According to r²SCAN+U+rVV10, rock-salt CaO (space group Fm-3m) has a modulus of rigidity (G) of 84 GPa and a Young modulus of 204 GPa. Measurements on it find a shear modulus of 74 GPa (single crystal, 273 K) and a Young's modulus of 200 GPa (ceramic).
According to r²SCAN+rVV10, trigonal Ba5O15Ta4 (space group P-3m1) has a modulus of rigidity (G) of 72 GPa and a Young modulus of 183 GPa.